DFT results

compound	case	theory	palladium–chlorine distance (centre to ligand) [Å]	shortest distance from the central palladium atom to a ligand carbon atom [Å]	longest Pd(center)–C(ligand) distance [Å]	Cl–Pd–Cl angle [degrees]	Cl-Pd-cod angle [degrees]
gaseous PdCl2(cod)	name: dichloro(1,5-cyclooctadiene)palladium	ωB97X-D3(BJ)	2.268	2.196	2.217	92	134